First-principles data

| Compound | Case | Theory | Remark | Result |
|---|---|---|---|---|
| gaseous P(OMe)2 | name: dimethoxophosphorus | G0W0@ωB97X-D3(BJ)//ωB97X-D3(BJ) | not checked against measurements | binding energy of occupied level 7 (counted from the highest, with levels of like energy grouped) 12.7 eV; binding energy of occupied level 8 (counted from the highest, with levels of like energy grouped) 12.9 eV; binding energy of occupied level 9 (counted from the highest, with levels of like energy grouped) 13.3 eV; binding energy of occupied level 10 (counted from the highest, with levels of like energy grouped) 13.6 eV; binding energy of occupied level 11 (counted from the highest, with levels of like energy grouped) 15.6 eV; binding energy of occupied level 12 (counted from the highest, with levels of like energy grouped) 15.9 eV |
| gaseous tBuBr | name: tert-butyl bromide | G0W0@ωB97X-D3(BJ)//ωB97X-D3(BJ) | - | binding energy of occupied level 7 (counted from the highest, with levels of like energy grouped) 16.0 eV; binding energy of occupied level 8 (counted from the highest, with levels of like energy grouped) 18.4 eV |
| gaseous Y(OMe)2 | name: dimethoxoyttrium | G0W0@ωB97X-D3(BJ)//ωB97X-D3(BJ) | not checked against measurements | binding energy of occupied level 7 (counted from the highest, with levels of like energy grouped) 15.1 eV; binding energy of occupied level 8 (counted from the highest, with levels of like energy grouped) 21.5 eV; binding energy of occupied level 9 (counted from the highest, with levels of like energy grouped) 28.8 eV; binding energy of occupied level 10 (counted from the highest, with levels of like energy grouped) 29.3 eV; binding energy of occupied level 11 (counted from the highest, with levels of like energy grouped) 32.5 eV; binding energy of occupied level 12 (counted from the highest, with levels of like energy grouped) 33.0 eV |
| gaseous Cu(acac)(SMe2) | name: (acetylacetonato)(dimethyl sulfide)copper | G0W0@ωB97X-D3(BJ)//ωB97X-D3(BJ) | not checked against measurements | binding energy of occupied level 7 (counted from the highest, with levels of like energy grouped) 10.0 eV; binding energy of occupied level 8 (counted from the highest, with levels of like energy grouped) 10.7 eV; binding energy of occupied level 9 (counted from the highest, with levels of like energy grouped) 11.7 eV; binding energy of occupied level 10 (counted from the highest, with levels of like energy grouped) 12.4 eV; binding energy of occupied level 11 (counted from the highest, with levels of like energy grouped) 12.7 eV; binding energy of occupied level 12 (counted from the highest, with levels of like energy grouped) 13.1 eV |
| gaseous Hf(OMe)3(OSiMe3) | name: trimethoxo(trimethylsiloxo)hafnium | G0W0@ωB97X-D3(BJ)//ωB97X-D3(BJ) | not checked against measurements | binding energy of occupied level 7 (counted from the highest, with levels of like energy grouped) 12.9 eV; binding energy of occupied level 8 (counted from the highest, with levels of like energy grouped) 13.4 eV; binding energy of occupied level 9 (counted from the highest, with levels of like energy grouped) 13.7 eV; binding energy of occupied level 10 (counted from the highest, with levels of like energy grouped) 14.3 eV; binding energy of occupied level 11 (counted from the highest, with levels of like energy grouped) 15.2 eV; binding energy of occupied level 12 (counted from the highest, with levels of like energy grouped) 15.3 eV |
| gaseous Pt(OH) | name: hydroxoplatinum | G0W0@ωB97X-D3(BJ)//ωB97X-D3(BJ) | not checked against measurements | binding energy of occupied level 7 (counted from the highest, with levels of like energy grouped) 13.2 eV; binding energy of occupied level 8 (counted from the highest, with levels of like energy grouped) 13.5 eV; binding energy of occupied level 9 (counted from the highest, with levels of like energy grouped) 16.6 eV; binding energy of occupied level 10 (counted from the highest, with levels of like energy grouped) 30.4 eV |
| gaseous MoCl5(NHMe) | name: pentachloro(methylamido)molybdenum | G0W0@ωB97X-D3(BJ)//ωB97X-D3(BJ) | not checked against measurements | binding energy of occupied level 7 (counted from the highest, with levels of like energy grouped) 12.7 eV; binding energy of occupied level 8 (counted from the highest, with levels of like energy grouped) 12.7 eV; binding energy of occupied level 9 (counted from the highest, with levels of like energy grouped) 13.2 eV; binding energy of occupied level 10 (counted from the highest, with levels of like energy grouped) 13.6 eV; binding energy of occupied level 11 (counted from the highest, with levels of like energy grouped) 13.9 eV; binding energy of occupied level 12 (counted from the highest, with levels of like energy grouped) 14.2 eV |
| gaseous Mo(C6H6)(CO)3 | name: (benzene)tricarbonylmolybdenum | G0W0@ωB97X-D3(BJ)//ωB97X-D3(BJ) | not checked against measurements | binding energy of occupied level 7 (counted from the highest, with levels of like energy grouped) 15.0 eV; binding energy of occupied level 8 (counted from the highest, with levels of like energy grouped) 15.7 eV; binding energy of occupied level 9 (counted from the highest, with levels of like energy grouped) 15.8 eV; binding energy of occupied level 10 (counted from the highest, with levels of like energy grouped) 16.8 eV; binding energy of occupied level 11 (counted from the highest, with levels of like energy grouped) 17.7 eV; binding energy of occupied level 12 (counted from the highest, with levels of like energy grouped) 18.0 eV |
| gaseous Si(nPr)(OMe)2 | name: dimethoxo(propyl)silicon | G0W0@ωB97X-D3(BJ)//ωB97X-D3(BJ) | not checked against measurements | binding energy of occupied level 7 (counted from the highest, with levels of like energy grouped) 12.1 eV; binding energy of occupied level 8 (counted from the highest, with levels of like energy grouped) 12.3 eV; binding energy of occupied level 9 (counted from the highest, with levels of like energy grouped) 12.4 eV; binding energy of occupied level 10 (counted from the highest, with levels of like energy grouped) 12.8 eV; binding energy of occupied level 11 (counted from the highest, with levels of like energy grouped) 13.7 eV; binding energy of occupied level 12 (counted from the highest, with levels of like energy grouped) 13.7 eV |
| gaseous NbCl4(NEtMe) | name: tetrachloro(ethylmethylamido)niobium | G0W0@ωB97X-D3(BJ)//ωB97X-D3(BJ) | not checked against measurements | binding energy of occupied level 7 (counted from the highest, with levels of like energy grouped) 13.3 eV; binding energy of occupied level 8 (counted from the highest, with levels of like energy grouped) 13.6 eV; binding energy of occupied level 9 (counted from the highest, with levels of like energy grouped) 13.7 eV; binding energy of occupied level 10 (counted from the highest, with levels of like energy grouped) 13.9 eV; binding energy of occupied level 11 (counted from the highest, with levels of like energy grouped) 14.0 eV; binding energy of occupied level 12 (counted from the highest, with levels of like energy grouped) 14.9 eV |
| gaseous Ru(PF3)3 | name: tris(trifluorophosphine)ruthenium | G0W0@ωB97X-D3(BJ)//ωB97X-D3(BJ) | not checked against measurements; a ground state's spin is unsure | binding energy of occupied level 7 (counted from the highest, with levels of like energy grouped) 15.8 eV; binding energy of occupied level 8 (counted from the highest, with levels of like energy grouped) 16.1 eV; binding energy of occupied level 9 (counted from the highest, with levels of like energy grouped) 16.6 eV; binding energy of occupied level 10 (counted from the highest, with levels of like energy grouped) 17.3 eV; binding energy of occupied level 11 (counted from the highest, with levels of like energy grouped) 17.7 eV; binding energy of occupied level 12 (counted from the highest, with levels of like energy grouped) 18.4 eV |
| gaseous TiEtCl2 | name: dichloro(ethyl)titanium | G0W0@ωB97X-D3(BJ)//ωB97X-D3(BJ) | not checked against measurements | binding energy of occupied level 7 (counted from the highest, with levels of like energy grouped) 13.0 eV; binding energy of occupied level 8 (counted from the highest, with levels of like energy grouped) 13.0 eV; binding energy of occupied level 9 (counted from the highest, with levels of like energy grouped) 13.6 eV; binding energy of occupied level 10 (counted from the highest, with levels of like energy grouped) 14.3 eV; binding energy of occupied level 11 (counted from the highest, with levels of like energy grouped) 15.9 eV; binding energy of occupied level 12 (counted from the highest, with levels of like energy grouped) 16.4 eV |